Simulation summary

Task: estimate the PW91 result for the (100) surface of ScIrSi3 (space group I4mm) (4.1 Å film).
Answer: E_vac − E_F 4.68 eV